Formula	Symmetry	Case	Functional	Remark	Lattice thermal conductivity reduction at 300 K [%]	Additional thermal resistivity at 300 K [m K/kW]
4H-SiC	P63mc	O on C's site, 4H polytype, hexagonal (h) C site, charge +2, no free-carrier scattering, 1e20 defects/cm³, averaged over directions	HSE06 (partly with r2SCAN force constants) + T-matrix and Boltzmann transport	the same calculation in r2SCAN missed its lab check on dopants that give free carriers; the defect's scattering is probably a little low	45	1.7